Calculated properties

- Bi2Ni6O9 (bismuth nickel oxide) [P-3, no. 147]: r²SCAN+U, with faces that a learned potential relaxed and DFT didn't E_f (5 nm NP, from slabs relaxed by MLIP, not DFT) -1.094 eV per atom